{"formula": "BaCdGeS4", "sg": "I-4", "xc": "r2SCAN", "electron effective mass [electron masses]": 0.55}
{"formula": "ZrICl", "sg": "C2/m", "xc": "r2SCAN", "electron effective mass [electron masses]": 1.26}
{"formula": "Li3MnBr5", "sg": "P1", "xc": "r2SCAN+U", "electron effective mass [electron masses]": 3.36}
{"formula": "chalcopyrite AgFeSe2", "sg": "I-42d", "xc": "r2SCAN", "electron effective mass [electron masses]": 1.72}